According to GGA-PBEsol, Co4AlIn2Ge (#47) ((001) biaxial strain, ε = +4.5%) has a D(E) averaged from about 0.2 eV below to about 0.2 eV above EF of 0.598 states/eV per atom, a spin polarisation near the Fermi level of 23.04 %, a largest local spin magnetic moment μ_spin of 0.639 μB, a strain energy of 41.81 meV atom⁻¹ and a mean in-plane stress σ∥ (positive = tensile) of 10.20 GPa. According to WC, β-Ti3Au (#223) has a D(E) averaged from about 0.2 eV below to about 0.2 eV above EF of 0.986 states/eV per atom. At the HSEsol level, HfNbC2 (#166) ((11-20) plane strained biaxially by +3%, remaining dimensions unchanged) (remark: doubtful: the average over energy may be far from the value at the Fermi level itself, and can even change the other way) shows a D(E) averaged from about 0.2 eV below to about 0.2 eV above EF of 0.291 states/eV per atom. At the GGA-PBEsol level, Mg2Cu3S4Te (#160) (uniaxial strain ∥ [0001]: +3%, transverse dimensions constant) shows a D(E) averaged from about 0.2 eV below to about 0.2 eV above EF of 0.619 states/eV per atom, a strain energy of 6.154 meV atom⁻¹ and a uniaxial stress (+ tensile, − compressive) of 3.165 GPa. At the r²SCAN level, Ta3In3Al2 (#189) shows a D(E) averaged from about 0.2 eV below to about 0.2 eV above EF of 0.455 states/eV per atom. According to r2SCAN+SOC, TiNbPt6 (#123) (same cell size and shape as TiNbRu6) has a D(E) averaged from about 0.2 eV below to about 0.2 eV above EF of 0.930 states/eV per atom. According to GGA-PBEsol, α-yttrium trialuminide has a D(E) averaged from about 0.2 eV below to about 0.2 eV above EF of 0.378 states/eV per atom. At the HSE06 level, NbPt2 (#71) ((001) biaxial strain, ε = -0.8%) shows a D(E) averaged from about 0.2 eV below to about 0.2 eV above EF of 0.392 states/eV per atom, a Fermi-surface average of vF of 8.281 10⁵ m/s, a strain energy of 3.217 meV atom⁻¹ and a mean in-plane stress σ∥ (positive = tensile) of -4.235 GPa. According to MS-PBEl, PdAuZn (#107) has a D(E) averaged from about 0.2 eV below to about 0.2 eV above EF of 0.271 states/eV per atom and a Fermi-surface average of vF of 9.551 10⁵ m/s. At the HISS level, Ti4C2AsP (#187) shows a D(E) averaged from about 0.2 eV below to about 0.2 eV above EF of 0.462 states/eV per atom. At the LDA level, ZrCu2Ga (#225) shows a D(E) averaged from about 0.2 eV below to about 0.2 eV above EF of 0.288 states/eV per atom and a Fermi-surface average of vF of 7.595 10⁵ m/s. At the LDA level, Pt7Ni2 (P-31m) (at 7.5 GPa) shows a D(E) averaged from about 0.2 eV below to about 0.2 eV above EF of 1.670 states/eV per atom, a spin polarisation near the Fermi level of -36.59 % and a largest local spin magnetic moment μ_spin of 0.796 μB. According to r2SCAN+rVV10, LaCo2SnSi (#107) (same cell size and shape as LaCo2SiGe) has a D(E) averaged from about 0.2 eV below to about 0.2 eV above EF of 0.515 states/eV per atom. According to optB86b-vdW, Cu2MoBr6 (#148) ((0001) plane strained biaxially by +2.4%, remaining dimensions unchanged) has a D(E) averaged from about 0.2 eV below to about 0.2 eV above EF of 0.529 states/eV per atom, a spin polarisation near the Fermi level of 99.27 % and a largest local spin magnetic moment μ_spin of 1.807 μB. According to r2SCAN+rVV10, Zn2Ga2Sn (#164) (same cell size and shape as Au2Ga2Sn) has a D(E) averaged from about 0.2 eV below to about 0.2 eV above EF of 0.392 states/eV per atom. According to GGA-PBEsol, MgPt2Zn3 (#191) has a D(E) averaged from about 0.2 eV below to about 0.2 eV above EF of 0.321 states/eV per atom, a shear modulus (VRH average) of 42.78 GPa, a modulus of elasticity (Hill average) of 115.8 GPa, a C11 of 159.3 GPa, a C12 of 110.6 GPa and a C13 of 94.33 GPa. At the r²SCAN level, MoPt2 (#71) shows a D(E) averaged from about 0.2 eV below to about 0.2 eV above EF of 0.602 states/eV per atom and a Fermi-surface average of vF of 5.391 10⁵ m/s. According to LAK, ZrAl2Si2 (#164) has a D(E) averaged from about 0.2 eV below to about 0.2 eV above EF of 0.226 states/eV per atom. At the SCAN level, VTiSiGe3 (#5) shows a D(E) averaged from about 0.2 eV below to about 0.2 eV above EF of 0.387 states/eV per atom. At the r²SCAN level, ScPd4Au (#216) shows a D(E) averaged from about 0.2 eV below to about 0.2 eV above EF of 0.566 states/eV per atom. At the r²SCAN level, Sn2Ge5C (#35) ((100) biaxial strain, ε = +0.8%) shows a D(E) averaged from about 0.2 eV below to about 0.2 eV above EF of 0.106 states/eV per atom, a strain energy of 1.404 meV atom⁻¹ and a mean in-plane stress σ∥ (positive = tensile) of 1.224 GPa. According to r2SCAN-L, Y2AgGe (#38) has a D(E) averaged from about 0.2 eV below to about 0.2 eV above EF of 0.649 states/eV per atom and a Fermi-surface average of vF of 2.755 10⁵ m/s. At the HSE06 level, BaCuZnAl (#160) shows a D(E) averaged from about 0.2 eV below to about 0.2 eV above EF of 0.398 states/eV per atom and a Fermi-surface average of vF of 5.437 10⁵ m/s. According to r2SCAN+SOC, Mg3AgCu2 (#123) has a D(E) averaged from about 0.2 eV below to about 0.2 eV above EF of 0.293 states/eV per atom. At the SCAN level, ZrTiNi2Ge4 (#99) (at p = 10 GPa) shows a D(E) averaged from about 0.2 eV below to about 0.2 eV above EF of 0.634 states/eV per atom. At the r2SCAN+rVV10 level, Sc2NiZnSi2 (#25) shows a D(E) averaged from about 0.2 eV below to about 0.2 eV above EF of 0.480 states/eV per atom. According to AM05, TiMoGe2Si2 (#38) has a D(E) averaged from about 0.2 eV below to about 0.2 eV above EF of 0.418 states/eV per atom. According to rev-vdW-DF2, Pt2CdGa2 (P-3m1) has a D(E) averaged from about 0.2 eV below to about 0.2 eV above EF of 0.357 states/eV per atom. According to optB86b-vdW, ZrV3B4 (#25) has a D(E) averaged from about 0.2 eV below to about 0.2 eV above EF of 0.337 states/eV per atom. According to MS1, LaMnFeSi2 (I-4m2) has a D(E) averaged from about 0.2 eV below to about 0.2 eV above EF of 0.598 states/eV per atom, a spin polarisation near the Fermi level of 11.81 % and a largest local spin magnetic moment μ_spin of 3.505 μB. At the r²SCAN level, Al2Y (#139) shows a D(E) averaged from about 0.2 eV below to about 0.2 eV above EF of 0.659 states/eV per atom, a Fermi-surface average of vF of 5.575 10⁵ m/s, a direction-averaged Drude plasma frequency of 6.275 eV, an ab-plane unscreened plasma frequency of 7.171 eV, a directionally averaged resistivity–mean free path product of 10.54 10⁻¹⁶ Ω m² and an in-plane ρλ product of 8.586 10⁻¹⁶ Ω m². According to optB88-vdW, Ti3MgC (#221) has a D(E) averaged from about 0.2 eV below to about 0.2 eV above EF of 0.613 states/eV per atom.